## C1 Sc4 Sn2 (space group I4/mmm), silicon on the carbon site (Si_C), 1 in every 5 substituted
HSE06 results
calculated energy of the lowest unoccupied state relative to the highest occupied state: 0.000 eV

## Ga1 N2 Ti4 (space group Cmcm)
SevenNet-l3i5 (machine-learned potential) results
ΔEf: -1.2 eV atom⁻¹

## CdZnGeO4 (space group Cmcm), neutral Zn vacancy, 28-atom cell
r2SCAN0 results
calculated energy of the lowest unoccupied state relative to the highest occupied state: 2.623 eV
net spin magnetic moment per cell: 2 Bohr magnetons
largest single-site spin moment (m_max): 0.813 Bohr magnetons

## (10-10)-oriented Nb1 W2 surface (space group P-3m1), 7.8 Å thin film
PET-MAD-S 1.6 (machine-learned potential) results
surface energy: 3.4 J m-2

## La2Sc2Bi2P (space group I4/mmm), neutral La vacancy, 35-atom cell, from the pure elements
r2SCAN results
defect formation energy: 1.9 eV

## Ag1 Lu1 Sn1 (space group P31m), gallium on the tin site (Ga_Sn) (next to 3 Ag and 6 Lu), 1 in every 9 substituted
PET-MAD-S 1.6 (machine-learned potential) results
substitution energy: 0.0 eV

## (110)-oriented ordered Hg0.5Zn0.5S0.5Se0.5 surface (space group P2221), 4.1 Å thin film
r2SCAN results
VBM depth below vacuum: 6.0 eV

## Ga2 Ge3 N8 Zn3 (space group P-4), neutral gallium vacancy (V_Ga) (site 1 of 2), relative to the pure elements, supercell of 32 atoms
r2SCAN+D3(BJ) results
defect formation energy: 7.7 eV

## Sr3In4Ge2 (space group C2/m), (110) surface, 12.9 Å film
PBEsol results
surface energy: 0.7 J m-2

## FeCo2S4 (space group I41/amd), neutral Co vacancy, 28-atom cell
r2SCAN+rVV10 results
N(E) within ~0.4 eV of EF: 0.657 states/eV per atom

## Al5 Ir1 Rh4 (space group P4/mmm), neutral aluminum vacancy (V_Al) (site 2 of 3), relative to the pure elements, supercell of 40 atoms
r2SCAN results
defect formation energy: 2.4 eV

## Ca1 La1 Rh2 (space group P4/mmm), neutral rhodium-on-lanthanum antisite (Rh_La), 32 atoms per supercell
r2SCAN+SOC results
N(E) within ~0.4 eV of EF: 0.550 states/eV per atom